Calculated properties

r2SCAN+rVV10 gives HgPt3Te2 [R-3m] a V/N of 26 Å3/atom.